Simulation summary

Within LDA, a neutral vacant bismuth site in Ti3Bi in Pm-3n, no. 223 (32-atom supercell) is found to have a density of states within about 0.4 eV of the Fermi level of 1.653 states/eV per atom.
Within r²SCAN, a (001) slab of Ca2SiS4 in Fddd, no. 70 (t_film = 11.2 Å) is found to have a surface energy of 0.44 J/m2.
Within r²SCAN, a (110) slab of Ag3Cu7 in P4mm, no. 99 (t_film = 3.9 Å) is found to have a mean distance to the nearest neighbour of 2.467 Å, a distance between the film's outermost nuclei of 2.077 Å and a shortest distance between two atoms of 2.371 Å.
Within GGA-PBEsol, the (110) surface of YAlC in Cmcm (16.2 Å film) is found to have a work function of 3.33 eV.
Within SevenNet-l3i5 (machine-learned potential), a (010) slab of In3Ga2PAs4 in Cm, no. 8 (t_film = 6.2 Å) is found to have a surface energy of 0.51 J/m2.
A neutral nitrogen-on-germanium antisite defect in Zr3GeN2 in P63/mmc, no. 194 (36-atom supercell, elemental reference states) was studied in r²SCAN, where its defect formation energy equals 0.98 eV.
Within BEEF-vdW, a (11-20) slab of BaZnSi in P63/mmc, no. 194 (t_film = 6.4 Å) is found to have a density of states within about 0.2 eV of the Fermi level of 0.581 states/eV per atom.
Within HSE06, a neutral chlorine self-interstitial in FrIBrCl in R3m, no. 160 (32-atom supercell) is found to have a largest shift of a host atom of 1.047 Å.